Calculations on Fe4As4TeSe3 (space group P1) with PET-OMat-S (machine-learned potential) yield an E_form of -0.30 eV/atom.
Calculations on Pt4In (space group I4/m) with DFT-PBEsol yield an E_form of -0.23 eV/atom.
Calculations on Sr2CdPAs (space group Cmc21) with DFT (LDA) (remark: doubtful: it includes the strain energy of another functional's geometry) yield an E_form of -0.97 eV/atom.
With DFT-HSE06, we obtain for MnCo3 (space group I4/mmm) (remark: doubtful: it includes the strain energy of another functional's geometry) an E_form of 0.07 eV/atom.